According to r²SCAN, VTi₂SiC₄ [P3m1, #156] has a lattice constant a of 3.212 Å, a lattice constant c of 10.69 Å, a density of 3.874 g/cm³, a mean distance to the nearest neighbour of 1.948 Å, a shortest distance from Si to its first shell of neighbours of 1.878 Å and a longest distance from Si to its first shell of neighbours of 1.946 Å.